Simulation summary

Compound, Case, Method, Length of the shortest iridium–iridium bond [Å], Length of the longest iridium–iridium bond [Å], r(Ir_surf–S_ads) [Å]
bare Ir(111), "surface Ir atom (bonded to 9 Ir, and to S of the adsorbate; 0.1 Å above the adsorbate-free surface's top heavy atom) beside intact adsorbed EtSH, coverage 0.98 per nm²", r2SCAN+rVV10, 2.73, 2.77, 2.31